Simulation summary

Crystal; Space group; Method; DOS within ~0.2 eV of EF [states/eV per atom]
MgCuSe2; Cm; r²SCAN; 0.594